Calculated properties

Compound	Symmetry	System	Method	Remark	Result
sinoite (disilicon dinitride oxide)	-	hydrogen substituting for nitrogen, Δμi = 0 for all elements, relative to the elemental phases	HSE06	not checked against measurements	formation energy for EF in the middle of the band gap 5.04 eV; ground-state defect charge for EF − EV = Eg/2 0.00 e; formation energy in the +2 charge state with the Fermi level at the valence band maximum 1.05 eV; formation energy in the 0 charge state with the Fermi level at the valence band maximum 5.04 eV; formation energy in the -2 charge state with the Fermi level at the valence band maximum 14.93 eV
ZB indium arsenide	-	interstitial sodium, Δμi = 0 for all elements, relative to the elemental phases	HSE06	a lower state may be missing; not checked against measurements	formation energy for EF in the middle of the band gap -0.39 eV; ground-state defect charge for EF − EV = Eg/2 1 e; formation energy in the +1 charge state with the Fermi level at the valence band maximum -0.60 eV
alpha-alumina	R-3c, rhombohedral	lead substituting for aluminum, Δμi = 0 for all elements, relative to the elemental phases	HSE06	not checked against measurements	formation energy for EF in the middle of the band gap 9.52 eV; ground-state defect charge for EF − EV = Eg/2 1 e; formation energy in the +1 charge state with the Fermi level at the valence band maximum 5.46 eV; formation energy in the 0 charge state with the Fermi level at the valence band maximum 9.59 eV; formation energy in the -1 charge state with the Fermi level at the valence band maximum 13.88 eV
tungsten trioxide (WO3)	P2_1/c, monoclinic	hafnium substituting for tungsten, Δμi = 0 for all elements, relative to the elemental phases	rev-vdW-DF2 with HSE06 band edges	not checked against measurements	formation energy for EF in the middle of the band gap -0.26 eV; ground-state defect charge for EF − EV = Eg/2 -2 e
alpha-quartz germanium dioxide	-	boron substituting for germanium, Δμi = 0 for all elements, relative to the elemental phases	r2SCAN with HSE06 band edges	not checked against measurements	formation energy for EF in the middle of the band gap 0.24 eV; ground-state defect charge for EF − EV = Eg/2 -1 e
molybdenite (molybdenum disulfide)	P6_3/mmc, hexagonal	interstitial argon, Δμi = 0 for all elements, relative to the elemental phases	rev-vdW-DF2 with HSE06 band edges	a lower state may be missing; not converged with the cell's size; not checked against measurements	formation energy for EF in the middle of the band gap 3.65 eV; ground-state defect charge for EF − EV = Eg/2 0.00 e
cristobalite-like germanium diselenide	I-42d, tetragonal	indium substituting for germanium, Δμi = 0 for all elements, relative to the elemental phases	r2SCAN+rVV10 with HSE06 band edges	not checked against measurements	formation energy for EF in the middle of the band gap -0.53 eV; ground-state defect charge for EF − EV = Eg/2 -1 e
silicon carbodiimide nitride (Si2CN4)	Aea2, orthorhombic	fluorine substituting for nitrogen, at the 8b position with 1 carbon neighbors averaging 1.21 Å away, atoms exchanged with the elements in their pure form	rev-vdW-DF2 with HSE06 band edges	not converged with the cell's size; not checked against measurements	formation energy for EF in the middle of the band gap -1.71 eV; ground-state defect charge for EF − EV = Eg/2 0.00 e
monoclinic zirconia	P2_1/c, monoclinic	boron substituting for oxygen, 4e lattice site, 3 Zr and 1 O in the nearest-neighbour shell, mean separation 2.21 Å, formation energies referenced to the elements in their standard phases	HSE06	an unsure finite-size correction; not checked against measurements	formation energy for EF in the middle of the band gap 3.03 eV; ground-state defect charge for EF − EV = Eg/2 5 e; formation energy in the +5 charge state with the Fermi level at the valence band maximum -10.14 eV
alpha-germanium selenide	Pnma, orthorhombic	antimony substituting for selenium, Δμi = 0 for all elements, relative to the elemental phases	HSE06	not checked against measurements	formation energy for EF in the middle of the band gap 1.32 eV; ground-state defect charge for EF − EV = Eg/2 -1 e; formation energy in the 0 charge state with the Fermi level at the valence band maximum 1.72 eV; formation energy in the -1 charge state with the Fermi level at the valence band maximum 2.00 eV
beta-Si3N4	P63/m	Mn on Si's site, with the pure elements as reservoirs	r2SCAN with HSE06 band edges	not checked against measurements	formation energy for EF in the middle of the band gap 2.94 eV; ground-state defect charge for EF − EV = Eg/2 -1 e
macedonite (lead titanate)	-	molybdenum substituting for lead, Δμi = 0 for all elements, relative to the elemental phases	rev-vdW-DF2 with HSE06 band edges	not checked against measurements	formation energy for EF in the middle of the band gap 1.05 eV; ground-state defect charge for EF − EV = Eg/2 2 e